Within optB86b-vdW on r2SCAN geometries, Nb incorporated on the W sublattice in tungsten silicide WSi2 [I4/mmm] (remark: not checked against measurements; may not be converged with the cell's size) is found to have a solution energy of Nb relative to bulk Nb and bulk W of -0.52 eV.

Within r2SCAN, Ir on Si's site in TiSi [Pnma] (remark: not checked against measurements) is found to have a solution energy of Ir relative to bulk Ir and bulk Si of 0.69 eV.

Within r2SCAN, the W interstitial in tantalum nitride Ta2N [P-31m] (remark: not checked against measurements) is found to have a dissolution energy of W, referenced to bulk W of 7.93 eV.

Interstitial Cl in TiSi2 [Cmcm] (most stable site, Cl next to 4 Si and 3 Ti, host Si displaced off the lattice sites, Cl taken from Cl2 gas) was studied in r2SCAN+rVV10 on rescaled r2SCAN geometries (remark: not checked against measurements), where its solution energy without ZPE correction equals 5.87 eV and its energy of solution corrected for zero-point vibrations using r2SCAN frequencies equals 5.93 eV.

Within PBEsol on r2SCAN geometries, Ir on Ru's site in RuSi [Pm-3m] (remark: not checked against measurements) is found to have a solution energy of Ir relative to bulk Ir and bulk Ru of 0.50 eV.

Within optB86b-vdW on r2SCAN geometries, Ga incorporated on the Zr sublattice in zirconium boride ZrB2 [P6/mmm] (remark: not checked against measurements; may not be converged with the cell's size) is found to have a solution energy of Ga relative to bulk Ga and bulk Zr of 5.15 eV.

an extra Sn atom in amorphous W39Si23N38 (relaxed from the largest voids, mean over sites) was studied in RPBE on r2SCAN geometries (remark: not checked against measurements; a learned potential made the glass; an estimate, as the glass settled further at some sites; the glass settled further at some sites), where its heat of solution relative to bulk Sn equals 1.19 eV.

Within optB86b-vdW on r2SCAN geometries, V on Al's site in OsAl [Pm-3m] (rich limits set by the pure elements or spontaneous vacancies, ignoring other compounds) (remark: not checked against measurements) is found to have a dissolution energy of V from bulk V (Os-rich) of -1.10 eV and a dissolution energy of V from bulk V (Al-rich) of -0.36 eV.

Y incorporated on the Al sublattice in intermetallic Al3Sc [Pm-3m] (Δμi ≤ 0 and vacancy E_f ≥ 0 as the only bounds on the rich limits, no limits from other compounds) was studied in optB86b-vdW on r2SCAN geometries (remark: not checked against measurements), where its dissolution energy of Y from bulk Y (Al-rich) equals 1.67 eV and its dissolution energy of Y from bulk Y (Sc-rich) equals 1.03 eV.

Cd incorporated on the Ti sublattice in intermetallic RuTi [Pm-3m] was studied in RPBE on r2SCAN geometries (remark: not checked against measurements; may not be converged with the cell's size), where its solution energy of Cd relative to bulk Cd and bulk Ti equals 2.01 eV.

Within r2SCAN, interstitial Zr in amorphous W4N (initially placed in the largest voids and relaxed, averaged over sites) (remark: not checked against measurements; a learned potential made the glass; the glass settled further at some sites) is found to have a heat of solution relative to bulk Zr of 0.17 eV.

Within r2SCAN, Bi on Ir's site in IrAl [Pm-3m] (remark: not checked against measurements; the ideal crystal is unstable in this method; may not be converged with the cell's size) is found to have a solution energy of Bi relative to bulk Bi and bulk Ir of 6.92 eV.